First-principles data

Crystal  Space group  System  Functional  Calculated band gap [eV]  observed
ZrTi3Si3Ge  Pm  +1.6% (001) biaxial strain  DFT-LDA  0.00  -
Zr2MoN3  Immm  at 12 GPa  GGA-PBE  0.00  -
Ag2TaNbO6  R3  -  HSE06@PBE  3.99  -
ZnSiPAs  P3m1  -  HSEsol  0.31  -
Sn2PbSi  R3m  -  rSCAN  0.00  -
Pt6PbSi2  P-6  -  r²SCAN  0.00  -
2H-CuInO2  P63/mmc  -  HSE  1.50  -
ZrMoS4  -  two-dimensional (2D) nanosheet, under an in-plane biaxial strain of +0.5%  RPBE  0.00  -
W3Ta2  Fmmm  -  GGA-PBE  0.00  -
hexagonal BN  -  +2% biaxial strain parallel to (0001), zero out-of-plane strain  GW (G₀W₀@LDA)  4.68  unstrained BN (hexagonal, P63/mmc): band gap 6.4 eV (approximate)
cuprite (Cu2O)  -  ε_[110] = +2%, uniaxial  PBE0  2.77  unstrained Cu2O (Pn-3m): band gap 2.17 eV
Sr2TiSnO6  I4/m  -4.5% (100) biaxial strain  PBE0  5.79  -
Li2TaNbO6  C2  -  HSE06@PBE  5.69  -
filled skutterudite LaFe4P12  -  +0.5% (001) biaxial strain  vdW-DF2  0.00  unstrained LaFe4P12 (LaFe4P12 type, Im-3): band gap 0 eV (a metal, no gap)
CdSnO3  C2/m  -  HSE06@PBE  2.04  CdSnO3 (perovskite): band gap 3.0 eV
HfSSe  P2/m  -  GW (G₀W₀@LDA)  0.91  -